Computed values

formula; system; functional; remark; result
Mo(110)-(2×1) with 0.5 ML of O in threefold hollow sites; N atom (bonded to 2 H and C, and to Mo of the surface) of intact adsorbed BuNH2, surface concentration Γ = 0.89 nm⁻²; r²SCAN+rVV10; -; "d_N-H 1.02 Å; d_N-C 1.49 Å; interatomic distance of the N-Mo bond (adsorbate to substrate) 2.34 Å; height z (z = 0 at the top heavy atom of the adsorbate-free surface) 1.3 Å"
Cl–Si(100)(2×1) with one Si–Cl bond per dimer atom; "N atom (bonded to 2 H and C, and to Si of the surface; donating an H bond to Cl) of intact adsorbed BuNH2, surface concentration Γ = 0.85 nm⁻²"; r²SCAN+rVV10; -; "d_N-H 1.02 Å; d_N-C 1.50 Å; interatomic distance of the N-Si bond (adsorbate to substrate) 1.95 Å; donated H-bond length (H···Cl) 2.48 Å; height z (z = 0 at the top heavy atom of the adsorbate-free surface) 0.0 Å"
AlN(10-10), with one OH on each top Al and one H on each top N; "surface N atom (bonded to H and 3 Al; donating an H bond to O; 1.7 Å below the surface's top heavy atom; one of 6 alike)"; r²SCAN+rVV10; the surface is metastable, as it has a lower form; "d_N-H 1.03 Å; minimum bond distance r_min(N–Al) 1.88 Å; longest N–Al bond length 1.90 Å; donated H-bond length (H···O) 2.23 Å"
β-Si3N4(0001) surface with 6.0 NH2 and 6.0 NH groups per nm²; "N atom (in H6HfN3; bonded to 2 H and Hf; accepting an H bond from N; one of 3 alike) of the adsorbed product of the step N-HfCl(NH2)2* + NH3 → N-Hf(NH2)3* + HCl (earlier: HfCl4 binds at N-H and loses Cl as HCl, then NH3 replaces the grafted group's Cl with NH2, releasing HCl (twice)), surface concentration Γ = 0.67 nm⁻²"; r²SCAN+rVV10; the product may have lower forms; "d_N-H 1.01 Å; d_N-Hf 2.11 Å; acceptor···H separation in the H bond accepted from N–H 2.03 Å; height z (z = 0 at the top heavy atom of the adsorbate-free surface) 2.1 Å"
amorphous Al2O3 with 7.2 OH per nm²; "N atom (in NH2; bonded to 2 H, and to O of the surface; accepting an H bond from O) of reacted NH (turned into NH2 (with H from the slab, on O)), coverage 0.90 per nm²"; r²SCAN+rVV10; "one small patch, and a learned potential made the glass; the surface is metastable, as it has a lower form; other products may be lower"; "d_N-H 1.02 Å; interatomic distance of the N-O bond (adsorbate to substrate) 1.43 Å; acceptor···H separation in the H bond accepted from O–H 1.66 Å; height z (z = 0 at the top heavy atom of the adsorbate-free surface) 0.3 Å"
amorphous SiO2 with 4.1 OH per nm²; "N atom (in C10H31N5Ta; bonded to H, 2 C and Ta) of reacted Ta(NMe2)5 (turned into C10H31N5Ta (with H from the slab, on O)), coverage 0.69 per nm²"; r²SCAN+rVV10; "one small patch, and a learned potential made the glass; the surface is metastable, as it has a lower form; other products may be lower"; "d_N-H 1.02 Å; minimum bond distance r_min(N–C) 1.47 Å; longest N–C bond length 1.48 Å; d_N-Ta 2.47 Å; height z (z = 0 at the top heavy atom of the adsorbate-free surface) -0.5 Å"
Ru(0001) (clean surface); "N atom (bonded to 2 H and N, and to Ru of the surface; one of 2 alike) of intact adsorbed N2H4, surface concentration Γ = 0.99 nm⁻²"; r²SCAN+rVV10; -; "d_N-H 1.02 Å; bonded N–N distance 1.47 Å; interatomic distance of the N-Ru bond (adsorbate to substrate) 2.19 Å; height z (z = 0 at the top heavy atom of the adsorbate-free surface) 2.1 Å"
Ir(111) (clean surface); "N atom (in NH2; bonded to 2 H, and to 2 Ir of the surface; one of 2 alike) of the adsorbed product of the step N2H4 → NH2* + NH2* (N2H4 dissociates at its N-N bond), surface concentration Γ = 0.98 nm⁻²"; r²SCAN+rVV10; the product may have lower forms; "d_N-H 1.02 Å; closest N–Ir contact distance to the surface 2.06 Å; N-Ir bond length to surface (max) 2.10 Å; height z (z = 0 at the top heavy atom of the adsorbate-free surface) 1.8 Å"
bare MgO (100) substrate; N atom (bonded to H and 2 C, and to Mg of the surface) of intact adsorbed HNMe2, surface concentration Γ = 0.71 nm⁻²; r²SCAN+rVV10; -; "d_N-H 1.02 Å; d_N-C 1.46 Å; interatomic distance of the N-Mg bond (adsorbate to substrate) 2.28 Å; height z (z = 0 at the top heavy atom of the adsorbate-free surface) 2.4 Å"
bare TiN(100); N atom (bonded to 3 H, and to Ti of the surface) of intact adsorbed NH3, coverage 0.86 per nm²; r²SCAN+rVV10; -; "d_N-H 1.01 Å; interatomic distance of the N-Ti bond (adsorbate to substrate) 2.28 Å; height z (z = 0 at the top heavy atom of the adsorbate-free surface) 2.2 Å"
W(110) (clean surface); N atom (bonded to H, N and C, and to W of the surface) of intact adsorbed 1,2,4-triazole, surface concentration Γ = 0.88 nm⁻²; r²SCAN+rVV10; -; "d_N-H 1.02 Å; bonded N–N distance 1.46 Å; d_N-C 1.50 Å; interatomic distance of the N-W bond (adsorbate to substrate) 2.17 Å; height z (z = 0 at the top heavy atom of the adsorbate-free surface) 2.1 Å"
Cu(111) (clean surface); "N atom (bonded to 2 H and C, and to Cu of the surface; one of 2 alike) of intact adsorbed ethylenediamine, surface concentration Γ = 1.14 nm⁻²"; r²SCAN+rVV10; -; "d_N-H 1.02 Å; d_N-C 1.47 Å; interatomic distance of the N-Cu bond (adsorbate to substrate) 2.11 Å; height z (z = 0 at the top heavy atom of the adsorbate-free surface) 2.2 Å"
bare NiAl(110); N atom (bonded to 2 H, and to Al and Ni of the surface) of intact adsorbed NH2, coverage 1.08 per nm²; r²SCAN+rVV10; -; "d_N-H 1.01 Å; interatomic distance of the N-Al bond (adsorbate to substrate) 1.91 Å; interatomic distance of the N-Ni bond (adsorbate to substrate) 2.02 Å; height z (z = 0 at the top heavy atom of the adsorbate-free surface) 1.5 Å"
gaseous ethylmethylamine (HNEtMe); N atom (bonded to H and 2 C), isolated molecular species; r²SCAN+rVV10; -; "d_N-H 1.01 Å; d_N-C 1.45 Å"
gaseous tert-butylamine (tBuNH2); N atom (bonded to 2 H and C), isolated molecular species; r²SCAN+rVV10; -; "d_N-H 1.02 Å; d_N-C 1.47 Å"
Rh(111) (clean surface); N atom (bonded to 2 H and C, and to Rh of the surface) of intact adsorbed MeNH2, surface concentration Γ = 1.01 nm⁻²; r²SCAN+rVV10; -; "d_N-H 1.02 Å; d_N-C 1.48 Å; interatomic distance of the N-Rh bond (adsorbate to substrate) 2.13 Å; height z (z = 0 at the top heavy atom of the adsorbate-free surface) 2.2 Å"
hydroxylated monoclinic HfO2(-111), with 2.3 terminal OH and 2.3 bridging OH per nm²; N atom (bonded to H and 2 C) of intact adsorbed imidazole, coverage 0.76 per nm²; r²SCAN+rVV10; -; "d_N-H 1.01 Å; minimum bond distance r_min(N–C) 1.34 Å; longest N–C bond length 1.38 Å; height z (z = 0 at the top heavy atom of the adsorbate-free surface) 2.4 Å"
bare RuAl (110) substrate; N atom (bonded to H and 2 C, and to Ru of the surface) of intact adsorbed HNMe2, surface concentration Γ = 1.00 nm⁻²; r²SCAN+rVV10; -; "d_N-H 1.02 Å; d_N-C 1.48 Å; interatomic distance of the N-Ru bond (adsorbate to substrate) 2.25 Å; height z (z = 0 at the top heavy atom of the adsorbate-free surface) 2.4 Å"
gaseous (3-aminopropyl)triethoxysilane (APTES); N atom (bonded to 2 H and C), isolated molecular species; r²SCAN+rVV10; -; "d_N-H 1.01 Å; d_N-C 1.47 Å"
clean NiSi(010) surface (indexed in Pnma with b as the shortest axis); N atom (bonded to 2 H, and to Si of the surface) of intact adsorbed NH2, surface concentration Γ = 0.89 nm⁻²; r²SCAN+rVV10; "the thin slab distorts; the surface is metastable, as it has a lower form"; "d_N-H 1.01 Å; interatomic distance of the N-Si bond (adsorbate to substrate) 1.71 Å; height z (z = 0 at the top heavy atom of the adsorbate-free surface) 1.8 Å"
gaseous disilazane; N atom (bonded to H and 2 Si), isolated molecular species; r²SCAN+rVV10; -; "d_N-H 1.01 Å; d_N-Si 1.72 Å"